Computed values

Compound	Symmetry	Case	Functional	Remark	E_surf [J/m²]
MgTi2Mo(110)	P4/mmm	4.5 Å film	DFT (r2SCAN)	-	1.8
Gd2SCl4(001)	C2/c	3.4 Å film	DFT (r2SCAN)	-	0.4
Hf2Mo2C3	C2/m	(001) surface, 15.6 Å film	PET-MAD-S 1.6 (machine-learned potential)	-	2.2
TlCuZrSe3(110)	Cmcm	3.7 Å film	r2SCAN+rVV10+SOC	doubtful: it includes the strain energy of another functional's geometry	0.8
Ti5Rh4Pt(110)	P4/mmm	8.2 Å film	HISS	doubtful: it includes the strain energy of another functional's geometry	2.1
AgIn8(110)	I4/mmm	13.9 Å film	hybrid DFT (HSE06)	doubtful: it includes the strain energy of another functional's geometry	0.4
TiTaMo3(010)	Fmm2	4.5 Å film	N12	doubtful: it includes the strain energy of another functional's geometry	2.7
Rb2SnZn2Te4(010)	C2/m	6.7 Å film	hybrid DFT (HSE06)	-	0.3
Ca2NCl	P63/mmc	(11-20) surface, 7.2 Å film	DFT (r2SCAN)	-	1.0
Ru3Ir2NiAl2(110)	P4/mmm	7.7 Å film	hybrid DFT (HSE06)	doubtful: it includes the strain energy of another functional's geometry	2.8
Hf5C4N	C2/m	(100) surface, 4.7 Å film	HISS	doubtful: it includes the strain energy of another functional's geometry	4.8
Ta3O7F(010)	Cmmm	16.0 Å film	DFT (LDA)	doubtful: it includes the strain energy of another functional's geometry	1.6
AgCuZn2(11-20)	R-3m	5.5 Å film	MACE-MPA-0 (machine-learned potential)	-	0.9
TaCo4Ga3(100)	I4/mmm	8.2 Å film	DFT (r2SCAN)	-	1.9
CsAlTe2(101)	I4/mcm	13.9 Å film	DFT (r2SCAN)	-	0.2
TiPo	P63/mmc	(10-10) surface, 6.5 Å film	N12	doubtful: it includes the strain energy of another functional's geometry	0.1
YbAl2Ge2(0001)	P-3m1	20.2 Å film	DFT-PBEsol	-	1.0
La3NiSi3	Imm2	(010) surface, 8.7 Å film	r2SCAN+rVV10	-	1.5
Ce2Br5(001)	P21/m	13.4 Å film	MS1	doubtful: it includes the strain energy of another functional's geometry	0.0
RhCo(110)	P4/mmm	9.2 Å film	WC	doubtful: it includes the strain energy of another functional's geometry	2.6
BaAs2P(001)	C2/m	13.5 Å film	PET-OMat-S (machine-learned potential)	-	0.6
Ta3W4Mo(110)	P4/mmm	11.3 Å film	DFT-PBEsol	-	3.3
PdSnSe2	R-3m	(11-20) surface, 5.9 Å film	SCAN+rVV10	doubtful: it includes the strain energy of another functional's geometry	0.5
Ag3GaAl2(010)	Pmmn	17.5 Å film	PET-OMAD-S (machine-learned potential)	-	1.1